Simulation summary

## ZrInSeS (R3m)
r2SCAN meta-GGA results
energy of formation: -1.22 eV per atom

## PdNiCu (I4mm), (110)-oriented surface, 7.5 Å film
r2SCAN meta-GGA results
density of states within about 0.2 eV of the Fermi level: 0.836 states/eV per atom
spin polarisation near the Fermi level: -64.29 %
largest spin moment on one atom: 1.037 μB

## Pd₃Zn₂Al₂ (R-3m)
r2SCAN meta-GGA results
lattice constant a: 4.234 Å
lattice constant c: 20.57 Å
density: 7.862 g/cm³
mean distance to the nearest neighbour: 2.541 Å
shortest distance between two atoms: 2.499 Å

## Ru₂FeAl (P4/mmm), Ge replacing Al (GeAl), 1 in 8
DFT (PBEsol) results
lattice constant a: 4.157 Å
lattice constant c: 2.956 Å
mean distance from the doped site to its 8 nearest neighbours: 2.535 Å
change in volume per atom: 0.118 %

## ScSeS (P-1)
HSE06 hybrid DFT results
energy of formation: -1.69 eV per atom

## Y₃MgZnGa (Cm)
SevenNet-l3i5 (machine-learned potential) results
bulk modulus: 58 GPa

## CrTiZrN₃ (I4mm), neutral N vacancy (VN) (next to 4 Cr, 1 Ti and 1 Zr), 30-atom cell
r2SCAN meta-GGA results
remark: doubtful
mean outward shift of the defect site's first shell of neighbours: 0.028 Å
largest shift of a host atom: 0.047 Å

## Ag3Al (C2/m), (100) surface, 6.0 Å film
r2SCAN+SOC results
work function: 4.33 eV

## MgAgZn₂ (I-4m2), (100)-oriented surface, 8.2 Å film
DFT-LDA results
density of states within about 0.2 eV of the Fermi level: 0.320 states/eV per atom

## Ir6NiGa5, (001) film, about 13 Å thick ({110} on the underlying cubic axes)
DFT-LDA results
net moment: 0.00 μB per atom

## NiCuAl (Cmcm), (010) surface, 5.9 Å film
HSE06 hybrid DFT results
remark: doubtful: it includes the strain energy of another functional's geometry
surface energy: 2.00 J/m²

## K₂MgGeS₄ (I-42m)
r2SCAN meta-GGA results
remark: doubtful
hole mass (harmonic mean over directions): 1.500 m_e